MnSn$_2$ (manganese distannide) [No. 140]
functional: r²SCAN
remark: in its own antiferromagnetic order
net spin moment: 0.00 μB/atom